AlVO₄ in C2/m was studied in DFT (r2SCAN), where its elastic constant (C46) equals -7.2 GPa.
Sr₂IrSi₃ in Fmmm was studied in DFT (r2SCAN), where its elastic constant (C11) equals 167 GPa, its elastic constant (C12) equals 22.7 GPa, its elastic constant (C13) equals 59.6 GPa, its elastic constant (C22) equals 107 GPa, its elastic constant (C23) equals 21.8 GPa and its elastic constant (C33) equals 168 GPa.
SbSeBr in Pnma was studied in r2SCAN+rVV10, where its elastic constant (C44) equals 12.7 GPa, its elastic constant (C55) equals 15.8 GPa and its elastic constant (C66) equals 5.9 GPa.
CaCoTeO₆ in C2 was studied in r2SCAN+U, where its elastic constant (C46) equals -14.6 GPa.
AlB2-type NbB₂ in P6/mmm was studied in DFT (r2SCAN), where its elastic constant (C11) equals 611 GPa, its elastic constant (C12) equals 118 GPa, its elastic constant (C13) equals 197 GPa, its elastic constant (C33) equals 438 GPa and its elastic constant (C44) equals 224 GPa.
Within DFT (r2SCAN), Cu₆AlSi in Pmm2 is found to have an elastic constant (C44) of 54.2 GPa, an elastic constant (C55) of 64.4 GPa and an elastic constant (C66) of 61.7 GPa.
Within DFT (r2SCAN), ScAu2Al in Fm-3m is found to have an elastic constant (C11) of 149 GPa, an elastic constant (C12) of 119 GPa and an elastic constant (C44) of 29.0 GPa.
Sc₃Pd₇Si₄ in C2/m was studied in DFT (r2SCAN), where its elastic constant (C44) equals 72.4 GPa, its elastic constant (C55) equals 55.3 GPa, its elastic constant (C66) equals 76.0 GPa, its elastic constant (C15) equals -9.8 GPa, its elastic constant (C25) equals 4.2 GPa and its elastic constant (C35) equals 7.1 GPa.
Within r2SCAN+rVV10, RbGdS₂ in R3̄m is found to have an elastic constant (C11) of 91.8 GPa, an elastic constant (C12) of 25.4 GPa, an elastic constant (C13) of 27.4 GPa, an elastic constant (C33) of 81.5 GPa, an elastic constant (C44) of 29.3 GPa and an elastic constant (C14) of 11.0 GPa.
Within r2SCAN+U, Y₂CoCrO₆ in P2₁/c is found to have an elastic constant (C11) of 315 GPa, an elastic constant (C12) of 162 GPa, an elastic constant (C13) of 125 GPa, an elastic constant (C22) of 315 GPa, an elastic constant (C23) of 131 GPa and an elastic constant (C33) of 359 GPa.
Al2GeO4(OH)2 in C2/c was studied in DFT (r2SCAN), where its elastic constant (C11) equals 293 GPa, its elastic constant (C12) equals 106 GPa, its elastic constant (C13) equals 65.9 GPa, its elastic constant (C22) equals 213 GPa, its elastic constant (C23) equals 50.8 GPa and its elastic constant (C33) equals 242 GPa.
Lu₂Si₂O₇ in P2₁/c was studied in DFT (r2SCAN), where its elastic constant (C44) equals 70.2 GPa, its elastic constant (C55) equals 104 GPa, its elastic constant (C66) equals 94.1 GPa, its elastic constant (C15) equals -5.3 GPa, its elastic constant (C25) equals -16.1 GPa and its elastic constant (C35) equals 35.8 GPa.